optB88-vdW//r2SCAN+rVV10 run on methylated amorphous SiO2 (a model of SiOCH), with 2.8 Si-CH3 and 1.4 OH per nm², reaction C-H* + RuO4 → C-(RuO4·H)* at a full inhibitor layer of HCOOH (bound by HCOOH + OH* → CHO2* + H2O; 1.4 per nm²), less one molecule per cell,, 1.45 nm² cell (remark: not checked against measurements; one patch of a glass that a learned potential made; the slab may have a lower form) finished: apparent activation energy relative to the separated reactants = 0.66 eV, activation barrier relative to the adsorbed state = 1.32 eV, change in transition-state energy due to the inhibitor (inhibited − uninhibited, most favorable site on each) = -0.02 eV, energy of the adsorbed products relative to the separated reactants = -0.80 eV
rev-vdW-DF2//r2SCAN+rVV10 run on bare W(110) surface, reaction Mo(CO)6 → Mo(CO)6* (between the inhibitors) at a full inhibitor layer of 2,2,6,6-tetramethyl-3,5-heptanedione (enol) (bound by Hthd → C11H19O2* + ½ H2; 1.3 per nm²), 1.48 nm² cell (remark: not checked against measurements; the top may be a constrained point on the way into the layer) finished: apparent activation energy relative to the separated reactants = 0.93 eV
optB88-vdW//r2SCAN+rVV10 run on amorphous Si3N4 with 4.3 NH2 and 4.3 NH per nm², reaction [C8H17O3P]H* + MoCl5 → [C8H17O3P]MoCl4* + HCl at a full inhibitor layer of octylphosphonic acid (bound by OctPO3H2 + NH2* → PC8H18O3* + NH3; 4.3 per nm²), 1.16 nm² cell (remark: not checked against measurements; from a constrained structure, not a true saddle; its edge-sharing tetrahedra may be unusually reactive; one patch of a glass that a learned potential made; the products lie above the transition state; the slab has a lower form) finished: apparent activation energy relative to the separated reactants = 1.81 eV
RPBE//r2SCAN+rVV10 run on bare Ru(0001), reaction HBpin → C6H12BO2* + H* (by C-H scission; HBpin = pinacolborane), 1.01 nm² cell (remark: r2SCAN+rVV10 missed its lab check on barriers; other bonds change too) finished: apparent activation energy relative to the separated reactants = 0.89 eV, maximum barrier from a local minimum on the reaction path = 0.79 eV
HSE06-D3(BJ)//r2SCAN+rVV10 run on amorphous Al2O3 with 7.2 OH/nm², reaction [C6H13S]* + MoCl5 → Cl* + [C6H13S]MoCl4 at a full inhibitor layer of hexanethiol (bound by HexSH + OH* → C6H13S* + H2O; 4.5 per nm²), 1.11 nm² cell (remark: not checked against measurements; from a constrained structure, not a true saddle; its electronic state is in doubt; one patch of a glass that a learned potential made; the slab has a lower form; the top may be a constrained point on the way into the layer) finished: apparent activation energy relative to the separated reactants = 0.18 eV
optB88-vdW//r2SCAN+rVV10 run on TiN (100), bare, reaction [C5H7O2]* + WCl5 → Cl* + [C5H7O2]WCl4* at a full inhibitor layer of acetylacetone (enol) (bound by Hacac → C5H7O2* + ½ H2; 3.4 per nm²), 1.78 nm² cell (remark: not checked against measurements) finished: apparent activation energy relative to the separated reactants = 0.60 eV